DFT-HSE06 predicts that Br_O in α-Al2O3 in R-3c, No. 167 (charge +1) has a distance from Br to Al (the 2 nearest Al) of 2.18 Å, a stretching force constant between Br and Al (the 2 nearest Al) of 14.2 eV/Å², a distance from Br to Al (the 3rd to 4th nearest Al) of 2.30 Å and a stretching force constant between Br and Al (the 3rd to 4th nearest Al) of 8.5 eV/Å².